DFT results

Mo5Ni4 in No. 139, uniaxial strain ε = +2% along [110] by PET-OMat-S (machine-learned potential) -> E_strain 2.045 meV atom⁻¹, uniaxial normal stress (compression negative) 2.459 GPa
AgGaO2 in No. 33, +1% equibiaxial strain in (100), other strain components zero by DFT (r2SCAN) -> strong-absorption onset (α = 10 μm⁻¹) 3.198 eV, reflectance R at λ = 589 nm 13.13 %, n(589 nm) 2.098, k at 589 nm 0.251, n(193 nm) 1.919, k at 193 nm 0.701
CrPt2In in P4/mmm, +2.4% biaxial strain in the (001) plane by DFT (PBEsol) -> average volume per atom 16.1 Å³/atom
Pd3Co3Pt2Ni2 in No. 99 by DFT (PBEsol) -> average volume per atom 12.8 Å³/atom